Simulation summary

Compound  Symmetry  Theory  Formation energy [eV/atom]
VRe8  I4/mmm  HSE06  0.06